Calculated properties

Compound & Symmetry & System & Method & Ionisation energy [eV] \\
\hline
RuSe$_2$ & #12 & freestanding sheet, 2 layers & rMS-RPBEl & 4.94 \\
RbAuTe & P63/mmc & (11-20) surface, 7.0 Å film & r²SCAN & 4.39 \\
MgInBr$_3$(0 1 0) & #62 & 7.8 Å film & HSEsol & 6.83 \\
(101̄0)-oriented Cd₃SSeTe surface & P6₃mc & 3.8 Å thick film & mBEEF & 5.56 \\